DFT results

rhombohedral ordered CdS₀.₈Se₀.₂ (No. 160), (11-20) facet, 6.2 Å film
functional: DFT-r2SCAN
electron affinity: 4.0 eV

HfSn2Se6 (C2/m), sheet, 2 layers
functional: PBE+D3(BJ)
electron affinity: 5.5 eV

monoclinic ordered Hf₀.₅Zr₀.₅Se₂ (No. 13), isolated sheet, 1 layer
functional: r2SCAN+D3(BJ)
electron affinity: 5.0 eV

NaMgAs (P4/nmm), (101) surface, 11.2 Å film
functional: rev-vdW-DF2
electron affinity: 4.5 eV